G0W0 from r2SCAN, with spin-orbit coupling where it matters, averaged at 300 K, over all directions gives InAl7N8 [Cm] a direction-averaged hole mass from G0W0 of 2.07 m0.
G0W0 from r2SCAN, with spin-orbit coupling where it matters, averaged at 300 K, over all directions gives ordered Sc0.125Al0.875N [Cm, No. 8] a direction-averaged hole mass from G0W0 of 3.22 m0.
G0W0 from r2SCAN, with spin-orbit coupling where it matters, averaged at 300 K, over all directions gives GaCdON [Pca21, No. 29] a direction-averaged hole mass from G0W0 of 1.171 m0.
G0W0 from r2SCAN, with spin-orbit coupling where it matters, averaged at 300 K, over all directions gives perovskite HfCdO3 a direction-averaged hole mass from G0W0 of 3.86 m0.